When Zr10NbW [P-1] is calculated with PBEsol (remark: without LO-TO splitting), the top zone-centre optical mode is 189 cm-1.